MnFe2CoNi8 intermetallic [No. 12], -1% uniaxial strain parallel to [100] by MEAM (force field) => volume 11.2 Å³/atom
fluorite-type LaH2 by PET-MAD-S 1.6 (machine-learned potential) => lowest optical phonon at the zone centre (negative if imaginary) 816.6 cm⁻¹
LiCuHf4S8 [F-43m] by PBEsol => formation energy -1.48 eV/atom
Ruddlesden-Popper Sr2TiO4 [I4/mmm], -0.75% biaxial strain in the (100) plane by rigid-ion Morse (force field) => lowest optical phonon at the zone centre (negative if imaginary) 109.5 cm⁻¹
YTaO4 [P-4m2] by AM05 (remark: doubtful) => hole mass (harmonic mean over directions) 1.360 m_e
GdYSb2 (gadolinium yttrium antimonide) [No. 166] by PBE => net magnetic moment 1.74 μB/atom
Ta3NbAl4 intermetallic [No. 139] by PBE => density 9.181 g/cm³, mean distance to the nearest neighbour 2.832 Å, lattice constant a 4.005 Å, lattice constant c 16.77 Å, mean distance from the Al site to its 13 nearest neighbours 2.964 Å
GaAlP2 (gallium aluminum phosphide) [No. 156] by PBEsol => bulk modulus 86 GPa